- tetragonal Ba3 S7 Ti2 in No. 139: HSE12 computed E_g (direct) 1.074 eV
- Ga2AlP2As in I-4m2: optB88-vdW volume 22 Å3/atom
- cubic Co1 Fe1 Rh1 Si1 in No. 216: HSE (remark: doubtful: the cell is unstable against strain in DFT) arithmetic mean of the Voigt and Reuss shear moduli 100.1 GPa, Young's modulus (Voigt–Reuss–Hill average) 259.4 GPa, second-order elastic constant C11 311.9 GPa, second-order elastic constant C12 162.1 GPa, second-order elastic constant C44 121.5 GPa, Poisson's ratio (Voigt–Reuss–Hill average) 0.296
- monoclinic Cd4 Mg1 Se5 Te1 Zn1 in No. 8: r²SCAN ΔH_f -0.8 eV/atom
- tetragonal Si1 Sr1 Zn3 in No. 107: r²SCAN phonon-limited basal-plane resistivity at 300 K 14.97 uOhm cm, c-axis electron-phonon resistivity at 300 K 15.44 uOhm cm, dimensionless electron–phonon coupling λ_el-ph 0.387, electron mean free path (EMFP) at 300 K 10.12 nm
- rhombohedral ordered Hg0.2Cd0.8S0.2Te0.8 in No. 160, +0.8% biaxial strain parallel to (0001): r²SCAN strain energy E_s 0.991 meV atom⁻¹, average in-plane normal stress (+ tensile, − compressive) 0.589 GPa
- trigonal Ca1 Sr2 Te3 in No. 164: r²SCAN volume 36 Å3/atom
- TeS2 in P-3m1: r²SCAN+D3(BJ) computed E_g (direct) 0.562 eV
- CaPtF in R-3m: GGA-PBEsol (remark: without LO-TO splitting) highest Γ-point phonon frequency 319 1/cm
- hexagonal Al1 C2 Nb4 P1 in No. 187: SCAN volume 14 Å3/atom
- orthorhombic S2 Se1 Y2 in No. 71: GGA-PBEsol incompressibility 54 GPa
- tetragonal P1 Sn1 Sr1 in No. 129: GGA-PBEsol c-axis resistivity–mean free path product 71.82 10⁻¹⁶ Ω m²